Formula  System  Theory  Remark  Result
Sn(NMe2)4 adsorbed on Si(111), with one Cl on each top Si atom  undissociated, 0.87 molecules/nm²  RPBE-D3//r2SCAN+rVV10  not checked against measurements  E$_{ad}$ (negative values indicate attraction to the surface) -0.55 eV
InN(10-10) surface without adsorbates  reaction SiH4(g) → SiH3* + H* (dissociative adsorption; SiH3 goes to the In atom and H to the N atom) at two top atoms that face each other across a trough (bare In and bare N), lateral cell area of 1.61 nm²  rev-vdW-DF2//r2SCAN+rVV10  not checked against measurements; other bonds change too; the product isn't quite the equation's  energy of the product relative to the separated reactants -0.87 eV